[r2SCAN meta-GGA] monolayer NbOCl2 (NbOI2 type), at -2% strain along the halogen-bridged axis with the other axis held, uniform polarization reversal at fixed lattice (remark: not checked against measurements): switching barrier = 32.41 meV per 8-atom cell
[r2SCAN meta-GGA] monolayer NbOBr2 (NbOI2 type), at +4% strain along the halogen-bridged axis with the other axis held, uniform polarization reversal at fixed lattice (remark: not checked against measurements): switching barrier = 22.99 meV per 8-atom cell